Calculated properties

[DFT (PBEsol)] spinel cobalt(II,III) sulfide, +0.75% biaxial strain in the (110) plane: D(E) averaged from about 0.4 eV below to about 0.4 eV above EF = 0.681 states/eV per atom
[SevenNet-l3i5 (machine-learned potential)] LuSiGeNbO8 (I-4m2): bulk modulus B = 205 GPa
[DFT (PBEsol)] Nb-Co-Pb compound NbCoPb (F-43m): cell volume per atom = 17.8 Å³/atom
[PET-OMat-S (machine-learned potential)] La-Y-Rh-Al compound LaYRh6Al4 (P6/mmm): ΔHf = -0.89 eV/atom
[optB88-vdW] MoW3S8 (Imm2), -0.8% biaxial strain in the (001) plane (remark: doubtful): average electron effective mass = 0.53 mₑ
[DFT (PBEsol)] yttrium aluminum oxide (Y3AlO6) (R3), -0.8% biaxial strain in the (0001) plane: lattice parameter a = 5.476 Å, c lattice constant = 14.29 Å, density = 5.230 g/cm^3, average nearest-neighbor distance = 2.023 Å, distance from oxygen to the closest atom in its first coordination shell = 1.930 Å, distance from O to its farthest first-shell neighbor = 2.363 Å
[DFT (r2SCAN)] ordered In0.75Ga0.25As (R3m): ΔHf = -0.39 eV/atom
[DFT (PBEsol)] cubic Laves phase Au2Pb: lattice parameter a = 7.979 Å, density = 15.72 g/cm^3, average nearest-neighbor distance = 2.983 Å [expt.: a = 7.91 Å (C15 (Cu2Mg type))]